Computed values

With HSE06 ΔSCF on r2SCAN+rVV10 geometries, we obtain for a surface Al atom (bonded to 3 O, and to 2 F of the adsorbate; 0.9 Å below the adsorbate-free surface's top heavy atom) beside reacted XeF2 (split into Xe (with no bond to the surface) and 2 × F (on Al)) on amorphous Al$_{2}$O$_{3}$ with 7.2 OH groups/nm² (areal coverage of 0.90 per square nanometer) (remark: its lab check passed, but had no case like this; one small patch, and a learned potential made the glass; the surface is metastable, as it has a lower form; other products may be lower) a core-level Al 2p3/2 binding-energy shift (relative to the substrate's own line) of 1.15 eV.